Compound; Space group; Case; Theory; Remark; Result
As2SO5; Cm; external pressure of 5 GPa; LDA; -; calculated bandgap 2.33 eV
Ag3BiSe4; I-42m; (001) biaxial strain, ε = +1.2%; MVS; -; DOS within ~0.2 eV of E_F 0.449 states/eV per atom
YUO4; P4/mmm; (001) biaxial strain, ε = +0.8%; PBEsol+U+SOC; doubtful; DOS within ~0.2 eV of E_F 0.191 states/eV per atom
LaRuMnSi2; I-4m2; -; r²SCAN; -; bulk modulus B 120 GPa